When Ti5Ir6Cu [Immm, #71] is calculated with DFT (r2SCAN), the ω_p is 3.96 eV, the rms electron group velocity at E_F is 4.00 ×10⁵ m/s, the bulk resistivity × electron mean free path is 14.0 ×10⁻¹⁶ Ω m², the min. plasma freq. is 2.09 eV, the largest intraband plasma frequency is 6.17 eV and the resistivity–mean free path product along the best axis is 5.68 ×10⁻¹⁶ Ω m².